* Pd2AuTe6 (space group P-31m), -1.2% biaxial strain in the (0001) plane: DFT (r2SCAN) (remark: doubtful) electronic density of states near the Fermi level (within about 0.2 eV) 0.500 states/eV per atom
* NaAlAs (space group C2/m): PET-MAD-S 1.6 (machine-learned potential) arithmetic mean of the Voigt and Reuss shear moduli 13.50 GPa, Young's modulus (Voigt–Reuss–Hill average) 36.36 GPa, isotropic Poisson ratio (VRH) 0.347, isotropic aggregate VP 4.289 km s⁻¹, transverse wave speed cT in a polycrystalline solid 2.077 km s⁻¹, ΘD (elastic) 247.7 K
* RbAg2AuS2 (space group C2/m), C2/m order with 33% unlike pairs: DFT (r2SCAN) average electron effective mass 0.40 m_e
* Cr2Ni2AgAu3 (space group Fmmm): hybrid DFT (HSE06) net magnetic moment μ 1.41 μB/atom